## orthorhombic CrVCaB6 (Imm2), under biaxial strain of +1.6% in the (001) plane
HSE12s results
density of electronic states g(E) within roughly 0.2 eV on either side of the Fermi level: 0.309 states/eV per atom
ΔE vs. the undeformed cell: 6.796 meV atom⁻¹
mean in-plane stress (negative in compression): 7.172 GPa

## orthorhombic ordered ZnSe0.125Te0.875 (Pmm2)
PET-OMat-S+D3(BJ) (machine-learned potential) results
cell volume per atom: 27.5 Å³ per atom

## monoclinic Ta2TiSe4 (C2/m)
PBEsol+DMFT results
highest long-lived on-site d-electron moment in the paramagnetic (PM) phase: 1.008 μB
maximum equal-time d-shell moment: 1.768 μB
quasiparticle mass enhancement 1/Z: 1.910

## alpha-N (Pa-3), -3.6% uniaxial deformation along [110]
PET-OMat-S+D3(BJ) (machine-learned potential) results
ΔE vs. the undeformed cell: 0.570 meV atom⁻¹
uniaxial stress (+ tensile, − compressive): -0.239 GPa

## rhombohedral Ir3PdGeSi3 (R3)
PET-OMat-S (machine-learned potential) results
frequency of the lowest Γ-point optical mode (negative values denote imaginary frequencies): 76.99 cm^-1

## cotunnite (PbCl2), [010], [100] shear strain component = +2.25%
DFT (PBEsol) results
harmonic mean of the directional hole effective masses: 1.605 mₑ
ΔE vs. the undeformed cell: 0.897 meV atom⁻¹
shear stress component: 0.498 GPa

## trigonal AcLi2NaP2 (P-3m1)
SCAN results
CBM effective mass: 0.49 mₑ

## trigonal U3O8 (P-31m)
HSE06 hybrid DFT results
remark: doubtful
density of electronic states g(E) within roughly 0.4 eV on either side of the Fermi level: 0.223 states/eV per atom
spin polarization around the Fermi energy: 100 %

## tetragonal Ir6CrSc (P4/mmm)
DFT-LDA results
incompressibility: 328 GPa

## rhombohedral Bi2MgK2Rb2 (R-3m)
MACE-MPA-0 (machine-learned potential) results
remark: without LO-TO splitting
highest-frequency Γ mode without LO–TO splitting: 334 cm^-1

## AlMo5 (Cmmm), +1.5% biaxial strain in the (010) plane, other dimensions held
EAM (force field) results
ΔE vs. the undeformed cell: 9.755 meV atom⁻¹
mean in-plane stress (negative in compression): 6.296 GPa

## Au2Ag3 (R-3m)
SevenNet-l3i5 (machine-learned potential) results
enthalpy of formation: -0.04 eV atom⁻¹

## monoclinic Co2Fe5 (C2/m), +3% uniaxial deformation along [010]
DFT (PBEsol) results
lattice parameter a: 8.764 Å
b: 2.883 Å
lattice parameter c: 6.209 Å
calculated density: 8.495 g cm⁻³
⟨dNN⟩: 2.427 Å
minimum distance from Fe to its nearest neighbors: 2.427 Å

## RaMgAsH (P3m1)
DD-RSH-CAM results
calculated Eg^dir: 2.888 eV

## tetragonal ordered Cd0.2Hg0.8Se (I-4)
DFT-LDA results
remark: doubtful: it includes the strain energy of another functional's geometry
enthalpy of formation: -0.23 eV atom⁻¹

## monoclinic CoRh2 (C2/m)
PET-OMat-S (machine-learned potential) results
GH: 96.83 GPa
modulus of elasticity (Hill average): 243.0 GPa
maximum zone-centre phonon frequency ω_max of the modelled cell: 246.9 cm^-1
polycrystalline Poisson's ratio ν (Hill average): 0.255
longitudinal sound speed in the polycrystalline material: 5.141 km/s
S-wave velocity of the polycrystalline material: 2.949 km/s

## orthorhombic CrVAs2 (Pmc2_1)
DFT (PBEsol) results
Debye characteristic temperature from elastic data: 503.6 K

## orthorhombic Al5Os6Mn (Cmmm)
SCAN+rVV10 results
density of electronic states g(E) within roughly 0.4 eV on either side of the Fermi level: 0.541 states/eV per atom
spin polarization around the Fermi energy: 0.95 %
largest single-site spin moment (m_max): 2.501 μB

## cubic WSb2 (Pa-3)
DFT (PBEsol) results
enthalpy of formation: 0.81 eV atom⁻¹

## CoPd4In3 (P2/m), -0.8% biaxial strain in the (001) plane
DFT (PBEsol) results
magnetic moment per atom: 0.00 μ_B/atom

## monoclinic C10H5F5Fe (P2_1/m)
DFT-LDA results
calculated Eg^dir: 2.699 eV

## orthorhombic CoMn5 (Amm2)
vdW-DF2 results
density of electronic states g(E) within roughly 0.2 eV on either side of the Fermi level: 1.466 states/eV per atom

## HgGeTe (P3m1)
rVV10 results
enthalpy of formation: -0.03 eV atom⁻¹

## rhombohedral B7As3Sb4 (R3)
HSE06 hybrid DFT results
CBM effective mass: 0.29 mₑ